Computed values

| formula | space group | case | functional | remark | result |
|---|---|---|---|---|---|
| wurtzite ZnS | P6<sub>3</sub>mc | H<sub>i</sub> | r2SCAN with HSE06 band edges | - | luminescence band width at 300 K for capture of an electron by the defect with charge 0 0.56 eV |
| GaBaF<sub>5</sub> | P2<sub>1</sub>2<sub>1</sub>2<sub>1</sub> | Si<sub>Ga</sub> | r2SCAN with HSE06 band edges | further charges may be stable | photoluminescence linewidth at 300 K for recombination of a valence-band hole with the defect in charge state 0 0.98 eV |
| WSrBa<sub>2</sub>O<sub>6</sub> | R-3 | Eu<sub>Sr</sub> | r2SCAN with HSE06 band edges | Its formation energy is below zero at every Fermi level, so either the crystal takes up this defect in bulk, or a competing phase that would limit it isn't listed | luminescence band width at 300 K for capture of an electron by the defect with charge +2 0.48 eV |
| ordered CdSiAs<sub>0.5</sub>P<sub>1.5</sub> | C2 | O<sub>As</sub> | r2SCAN with HSE06 band edges | further charges may be stable | photoluminescence linewidth at 300 K for recombination of a valence-band hole with the defect in charge state -1 0.50 eV |
| La2W2O9 | P-1 | Nb on W's site, site 2i at 0.34 0.35 0.8 | r2SCAN with HSE06 band edges | - | luminescence band width at 300 K for capture of an electron by the defect with charge 0 0.67 eV |
| Lu2SiO5 | P21/c | Al on Si's site | r2SCAN with HSE06 band edges | further charges may be stable | luminescence band width at 300 K for capture of an electron by the defect with charge 0 0.72 eV |
| greenockite (CdS) | - | Cd<sub>i</sub> | HSE06 | further charges may be stable | photoluminescence linewidth at 300 K for recombination of a valence-band hole with the defect in charge state +1 0.41 eV |
| BaSi<sub>7</sub>N<sub>10</sub> | Pc | N<sub>Si</sub>, Wyck. 2a, frac. coords. 0.42 0.03 0.34 | r2SCAN with HSE06 band edges | further charges may be stable | photoluminescence linewidth at 300 K for recombination of a valence-band hole with the defect in charge state -2 0.85 eV |